First-principles data

DFT (r2SCAN) run on Zr6PtSb2 in P-62m finished: abs. cross section per particle volume (small sphere in water, 400–700 nm) = 15 μm²/μm³, abs. cross section per particle volume (small sphere in water, 700–1350 nm) = 4.3 μm²/μm³
DFT (r2SCAN) run on hexagonal AgAl3Ge2Mg3 in #189 finished: real part of the dielectric function at 633 nm = 3.1, imaginary permittivity ε″ at 633 nm = 39
r2SCAN+U+rVV10 run on CsCdMnCl6 in C2 finished: ΔE_f = -1.52 eV per atom
DFT (r2SCAN) run on tetragonal Al6CaCu in #123 finished: L* = 82, a* = -1, CIELAB b* = -5, CIE 1976 a,b chroma = 5
DFT (r2SCAN) run on tetragonal MgRuSi in #107 finished: interband absorption onset energy = 0.91 eV, solar absorptance α_s (opaque) = 52 %, luminous transmittance of a 10 nm thick film = 24 %, energy width ΔE of the hyperbolic window = 0.00 eV, mean ε2 over 800–2500 nm (interband only, no Drude term) = 5.1
DFT (r2SCAN) run on trigonal As2Cu2GdLi in #164 finished: saturation magnetization = 0.82 T, spin polarization P at the Fermi energy = 81 %
DFT (r2SCAN) run on orthorhombic PrSn2 in #65 (remark: metallic, and in good metals electrons carry most of the heat) finished: carrier thermal conductivity at 300 K according to the Wiedemann–Franz law = 24 W/m·K, Pugh's ratio B/G = 1.81, P-wave velocity V_P = 3.62 km s⁻¹, transverse acoustic velocity = 2.04 km s⁻¹, Debye velocity = 2.27 km s⁻¹, θ_Debye = 221 K, minimum lattice thermal conductivity = 0.46 W/m·K
DFT (r2SCAN) run on orthorhombic CuPTi in #62 finished: interband part of Im ε(ω) at a photon energy of 0.5 eV = 63, interband part of Im ε(ω) at a photon energy of 0.75 eV = 43, interband part of Im ε(ω) at a photon energy of 1 eV = 33, interband part of Im ε(ω) at a photon energy of 1.25 eV = 27, interband part of Im ε(ω) at a photon energy of 1.5 eV = 24, interband part of Im ε(ω) at a photon energy of 2 eV = 14